1. strontium dihydride (space group #225), (111) surface, thickness t = 6.8 Å: HSE06@PBE valence band maximum below the vacuum level 5.0 eV
2. TiTaAl6 (space group #65), in-plane biaxial strain of +1.5%, (001)-oriented, i.e. {110} in the tetragonal setting: LDA lattice parameter a 5.435 Å, lattice parameter b 8.615 Å, lattice parameter c 5.345 Å
3. ordered In0.5Ga0.5S (space group #160), two-dimensional crystal, 2L: PBE+D3(BJ) (remark: doubtful) E_vac − E_CBM 4.2 eV
4. mercury(II) telluride (space group #216), (110) surface, thickness t = 6.9 Å: PET-MAD-S 1.6 (machine-learned potential) E_surf 0.2 J m⁻²
5. Al7AsSb6 (space group #160): PBEsol theoretical largest energy gap near the Fermi level 0.403 eV, theoretical energy gap between occupied and unoccupied states 0.403 eV
6. GaAlAsBi (space group #160), (11-20) surface, thickness t = 8.4 Å: LDA theoretical energy gap 0.6 eV
7. InGaO3 (space group R32), neutral In vacancy, 40-atom cell: PBEsol theoretical largest energy gap near the Fermi level 1.395 eV, theoretical energy gap between occupied and unoccupied states 0.037 eV [lab value: undoped InGaO3 (β-Ga2O3 type, C2/m): band gap 3.3 eV (approximate)]
8. ordered In0.75Ga0.25Sb (space group #215): PET-OMAD-S (machine-learned potential) polycrystalline P-wave velocity 3.532 km/s, transverse wave speed cT in a polycrystalline solid 1.939 km/s, Debye temperature from elastic wave velocities 200.6 K